{"formula": "diamond cubic Si", "sg": "Fd-3m, no. 227", "case": "Co interstitial defect", "xc": "DFT-HSE06", "nearest-neighbour Co–Si distance, charge state +1 [Å]": 2.39, "nearest-neighbour Co–Si distance, charge state 0 [Å]": 2.35}